DFT results

formula & symmetry & theory & result \\
\hline
NaAlSeS & I2$_{1}$2$_{1}$2$_{1}$ & HSE06 & calculated band gap 4.2 eV \\
Mg2 Te6 Tl3 U1 & C2/m, no. 12 & r²SCAN+rVV10 & net magnetization 0.0 Bohr magnetons per atom \\